Calculations on BaSr$_3$Pd (space group I4mm, #107) with DFT-HSE06 yield an electronic density of states near the Fermi level (within about 0.2 eV) of 0.625 states/eV per atom, a Hill-averaged shear modulus G$_H$ of 9.66 GPa, a Hill Young's modulus E$_H$ of 23.62 GPa, a C$_{11}$ of 31.36 GPa, a C$_{12}$ of 9.53 GPa and a C$_{13}$ of 7.13 GPa.